* bare Ru(0001), reaction RuCp2 → C10H9Ru* + H* (by C-H scission; RuCp2 = bis(cyclopentadienyl)ruthenium) at a full inhibitor layer of butanal (bound by butanal → C4H7O* + ½ H2; 3.8 per nm²), 1.57 nm² cell: r²SCAN+rVV10 (remark: the inhibitors move aside, over an unknown barrier) Bader net atomic charge of the reacting Ru at the saddle point 0.15 e, Bader net atomic charge of the reacting C at the saddle point -0.26 e, Bader net atomic charge of the reacting H at the saddle point -0.05 e